Simulation summary

Formula	Space group	Case	Method	Result
Fr2NaInF6	Fm-3m, cubic	-	RS-DDH+SOC	calculated smallest direct gap 8.873 eV
Pb3P4	P-43m	-	LAK	calculated smallest direct gap 0.434 eV
MgCd2S3	P-3m1, trigonal	-	LDA	calculated smallest direct gap 1.285 eV
NaAg4Br5	I4/mmm, tetragonal	-	SCAN	calculated smallest direct gap 2.642 eV
W2Mo2S7Se	P3m1, trigonal	-	HSE06+D3(BJ)	calculated smallest direct gap 1.841 eV; hole effective mass m_h* harmonically averaged over directions 0.743 mₑ; Hill-averaged shear modulus G_H 58.49 GPa; Young's modulus (Voigt–Reuss–Hill average) 139.7 GPa; elastic stiffness c11 273.8 GPa; elastic stiffness c12 60.30 GPa
CsAuS2	P4/mbm, tetragonal	-	HSE06	calculated smallest direct gap 2.488 eV
insoluble anhydrite (anhydrous calcium sulfate)	-	uniaxial [100] strain of -1.6%	r²SCAN	calculated smallest direct gap 7.474 eV
RbK2H2F	I4/mmm, tetragonal	+1.5% (001) biaxial strain, out-of-plane dimension fixed	HSE06	calculated smallest direct gap 4.917 eV
GaTaO4 (gallium orthotantalate)	F-43m, cubic	-	DSH	calculated smallest direct gap 9.335 eV
KNaTeBr4Cl2	C2, monoclinic	-	HSE06	calculated smallest direct gap 3.461 eV
CdBe7S5Se3	P3m1, trigonal	(0001)-plane biaxial strain: +1%	PBEsol	calculated smallest direct gap 2.084 eV
Be2CuInS4	I-42m	on the lattice of Be2CuGaS4	evGW0@PBEsol	calculated smallest direct gap 3.093 eV